[r2SCAN] TiNb2N3 in P-6m2 (remark: doubtful): ρ_c (phonon-limited, 300 K) = 198.2 μΩ-cm
[PBEsol] NaInSe2 in R-3m: elastic stiffness coefficient c33 = 61.05 GPa, elastic stiffness coefficient c44 = 22.72 GPa, isotropic Poisson ratio (VRH) = 0.250, longitudinal sound velocity v_l (polycrystalline) = 3.829 km/s, transverse wave speed c_T in a polycrystalline solid = 2.210 km/s, Debye temperature from elastic wave velocities = 253.9 K
[MS2] RbO3Cl in #160: average electron effective mass = 1.16 m_0
[PBE+D3(BJ)] ZnSiN2 in #160, +1.5% biaxial strain parallel to (0001): atomic volume = 10.8 A^3/atom